DFT results

polar o-phase HfO$_{2}$ with Zr on 50% of cation sites, the dopants occupying neighbouring cation planes one after another, perpendicular to the Pca2_1 c axis, stress-free, Hf16Zr16O64 cell, uniform polarization reversal with the polar and spacer layers swapping roles
functional: GGA-PBEsol
remark: not checked against measurements; another path to the same state is lower
ferroelectric switching barrier: 95.2 meV per formula unit

wurtzite GaN co-doped with Ca (25% of cation sites) and Hf (25% of cation sites), stress-free, one quasi-random Ga24Ca12Hf12N48 cell, lowest unconstrained path found for polarization reversal in 48 formula units
functional: r2SCAN+rVV10
remark: not checked against measurements
ferroelectric switching barrier: 44.1 meV per formula unit

wurtzite Al$_{0.75}$Sc$_{0.25}$N doped with 2.08% In on the cation sites, stress-free, one quasi-random Al35Sc12InN48 cell, uniform polarization reversal through the layered hexagonal structure
functional: DFT-LDA
remark: not checked against measurements
ferroelectric switching barrier: 90.6 meV per formula unit
end-point energy difference of the switching path (final minus initial) at fixed dopant arrangement: 6.6 meV per formula unit
P$_{sp}$ (half the switching charge along c): 117.7 μC/cm2

vacancy-compensated Ca-doped Pca2₁ Hf$_{0.5}$Zr$_{0.5}$O$_{2}$, Ca on 3.12% of cation sites and vacancies on 1.56% of O sites, (111) film at -1% biaxial strain, one quasi-random Zr16Hf15CaO63 cell, uniform polarization reversal with oxygen crossing the cation planes, through Pbcm
functional: r2SCAN+rVV10
remark: not checked against measurements
ferroelectric switching barrier: 146.3 meV per formula unit
end-point energy difference of the switching path (final minus initial) at fixed dopant arrangement: 1.2 meV per formula unit
P$_{sp}$ (half the switching charge along c): 65.0 μC/cm2
out-of-plane P$_{s}$: 38.3 μC/cm2